Calculations on Bi2MoO6 (100) grown on SrTiO3 (100) with r2SCAN+rVV10 yield a separation work of 1.50 J/m^2, a smallest cross-interface atomic separation of 1.94 Å and an interfacial dipole shift of 0.331 eV.
Calculations on SrMg2N2 (0001) grown on Ba2BiSbO6 (0001) with r2SCAN+rVV10 yield a separation work of 1.33 J/m^2, a smallest cross-interface atomic separation of 2.02 Å and an interfacial dipole shift of 0.939 eV.
With r2SCAN+rVV10, we obtain for NaI (100) grown on Ca4P2O (001) a separation work of 0.740 J/m^2, a smallest cross-interface atomic separation of 3.00 Å and an interfacial dipole shift of 0.603 eV.
In the lab, HfO2 (monoclinic, P21/c) shows a formation enthalpy of -1144.7 kJ/mol (298 K). With DFT (r2SCAN), we obtain for anatase hafnium dioxide a formation energy per atom of -3.77 eV atom⁻¹.
With r2SCAN+rVV10, we obtain for LaRu2 (110) grown on AlGaN2 (100) [wurtzite (11-20)] a smallest cross-interface atomic separation of 2.08 Å and an interfacial dipole shift of -1.41 eV.
With r2SCAN+rVV10, we obtain for tetragonal BaTiO3 (110) grown on La2Si2O7 (011) a separation work of 1.09 J/m^2, a smallest cross-interface atomic separation of 2.31 Å and an interfacial dipole shift of 1.68 eV.
Calculations on Tl2SrO4 [Pnma, No. 62] with DFT (r2SCAN) yield a net spin moment of 0.00 μB per atom.
Calculations on Fm-3m PbF2(110) on I-42d CuInSe2(110) with r2SCAN+rVV10 yield a separation work of 0.582 J/m^2, a smallest cross-interface atomic separation of 2.12 Å and an interfacial dipole shift of -0.995 eV.
With DFT (r2SCAN), we obtain for C in Cu at 550 K a grain boundary segregation free energy of -0.763 eV, an E_seg,min of -0.960 eV and a volume change per solute atom of 9.58 Å3.
With r2SCAN+rVV10, we obtain for Au (111) grown on cubic ZnS (110), lattice match 2 (remark: this method failed a lab check: work of separation) a separation work of 0.786 J/m^2.
With r2SCAN+rVV10, we obtain for V2O5 (001) grown on CaCrO4 (100) a separation work of 0.356 J/m^2, a smallest cross-interface atomic separation of 2.54 Å and an interfacial dipole shift of -0.389 eV.
With r2SCAN+rVV10, we obtain for Cu(001) on CuAlO2(01−12) (delafossite structure) (remark: this method failed a lab check: a work of adhesion's change between two substrates) an ideal work of separation (W_sep) of 1.32 J/m^2, a work of adhesion (capped at twice the metal surface energy) of 1.32 J/m^2 and a wetting angle θ of 110 °.
With r2SCAN+rVV10, we obtain for CuBr (100) grown on monoclinic Al2O3 (100) a separation work of 0.359 J/m^2, a smallest cross-interface atomic separation of 2.41 Å and an interfacial dipole shift of 0.477 eV.
With HSE06 + spin-orbit coupling, we obtain for the GaSb0.3125As0.6875–Al0.9375In0.0625As heterointerface (substrate: AlAs(001)) a conduction band discontinuity ΔEc (positive if higher in Al0.9375In0.0625As) of 0.0644 eV, a valence band discontinuity ΔEv (positive if higher in GaSb0.3125As0.6875) of 0.980 eV, a calculated Eg(GaAs0.6875Sb0.3125) of 0.900 eV and a calculated Eg(In0.0625Al0.9375As) of 1.94 eV.
With r2SCAN+rVV10, we obtain for SnO2 (100) grown on LuVO4 (110), lattice match 2 a separation work of 1.54 J/m^2, a smallest cross-interface atomic separation of 2.12 Å and an interfacial dipole shift of 0.539 eV.
Calculations on Ir(111) on Ta2O5(111) (B-type pentoxide structure) with r2SCAN+rVV10 yield a film–substrate separation of 1.93 Å.